Crystal; Space group; System; Method; Remark; Result; experiment
AlBPSb; P3m1; at 3 GPa; PBEsol; -; volume 18.7 Å³ per atom; -
Ru₂NbAl; P4/mmm, #123; -; WC; -; "D(E) averaged from about 0.2 eV below to about 0.2 eV above EF 0.300 states/eV per atom; avg. Fermi velocity vF 4.525 10⁵ m/s"; -
LiPF₆ (lithium hexafluorophosphate); R-3, #148; -; HSE06@PBE; -; computed direct band gap 10.44 eV; -
Cd₂LiP₂; I4/mmm, #139; -; rev-vdW-DF2; -; E_f 0.00 eV atom⁻¹; -
zinc blende boron phosphide; F-43m, #216; uniaxial [111] strain of -1%; GW (G0W0 from PBE); -; computed Eg 1.83 eV; unstrained BP (adamantine, F-43m): band gap = 2.0 eV (300 K)
NaCl-type sodium iodide; -; -; PBEsol; -; "polycrystalline longitudinal elastic wave velocity vl 2.775 km s⁻¹; transverse sound velocity vt of the polycrystalline aggregate 1.551 km s⁻¹; Debye temperature from elastic constants 160.4 K"; longitudinal speed of sound = 2.72 km/s (298 K), transverse speed of sound = 1.518 km/s (NaCl structure, polycrystal, derived from elastic constants and density, VRH average), Debye temperature = 165 K (calorimetric)
AgTi₂; I4/mmm, #139; -; PBEsol; -; volume 16.6 Å³ per atom; -
MgRu; P-6m2, #187; -; PBE+SOC; doubtful; "D(E) averaged from about 0.2 eV below to about 0.2 eV above EF 1.026 states/eV per atom; avg. Fermi velocity vF 2.784 10⁵ m/s"; -
B2 TiRu; Pm-3m; +3% biaxial strain in the (110) plane; PET-OMat-S (machine-learned potential); -; lowest Γ-point phonon frequency excluding acoustic modes (imaginary reported as negative) 181.1 cm⁻¹; -
ordered ZnS₀.₅Se₀.₅; P-4m2, #115; biaxially strained by +4.5% in the (001) plane; PBEsol; doubtful; static εr 10.4; -
Pd₂CaP₂; I4/mmm, #139; -; LAK; -; D(E) averaged from about 0.2 eV below to about 0.2 eV above EF 0.351 states/eV per atom; -
RuAgRh2; P3m1; -; SevenNet-0 (machine-learned potential); -; "VRH shear modulus G 43.42 GPa; Young's modulus (Voigt–Reuss–Hill average) 122.1 GPa; c11 298.3 GPa; c12 214.7 GPa; c13 160.6 GPa; c33 284.6 GPa"; -